DFT results

* MnB (manganese monoboride) (No. 63): r2SCAN+rVV10 formation energy -0.51 eV/atom [experiment: MnB (Pnma): formation enthalpy = -75.3 kJ/mol, or -0.39 eV/atom (298 K)]
* SrAuBi2 (P4/nmm): MACE-MPA-0 (machine-learned potential) formation energy -0.52 eV/atom
* Cd3S4Se2Zn3 (No. 1): r²SCAN formation energy -0.82 eV/atom
* Cd3PbS4 (Pm-3m): HSE06 (remark: doubtful: it includes the strain energy of another functional's geometry) formation energy -0.53 eV/atom
* Al8Pt4RuW (No. 12): r²SCAN formation energy -0.84 eV/atom
* Ca3Zn2Ga (P-3m1): BEEF-vdW (remark: doubtful: it includes the strain energy of another functional's geometry) formation energy -0.32 eV/atom
* Co3Ni2Pt3 (No. 71): HSE06 (remark: doubtful: it includes the strain energy of another functional's geometry) formation energy -0.34 eV/atom
* Co2Ni6Pt (No. 12): r²SCAN (remark: doubtful: it includes the strain energy of another functional's geometry) formation energy -0.03 eV/atom
* Sr2Ca3IrPd (P-1): PET-MAD-S 1.6 (machine-learned potential) formation energy -0.35 eV/atom
* La2O5Sr2 (No. 64): r2SCAN+D3(BJ)-ATM formation energy -3.36 eV/atom
* As2Ga2In6PSb5 (No. 8): r²SCAN formation energy -0.25 eV/atom
* GeLaNi (No. 129): BLYP (remark: doubtful: it includes the strain energy of another functional's geometry) formation energy -0.58 eV/atom
* MoV3 (No. 63): PET-OMAD-S (machine-learned potential) formation energy -0.08 eV/atom
* AgBO2 (silver metaborate) (No. 122): SevenNet-l3i5 (machine-learned potential) formation energy -1.35 eV/atom
* InGaAl2P2Sb2 (Cm): PET-OMat-S+D3(BJ) (machine-learned potential) formation energy -0.16 eV/atom
* Ag2BiF8Sb (No. 139): PBEsol+D3(BJ) formation energy -1.84 eV/atom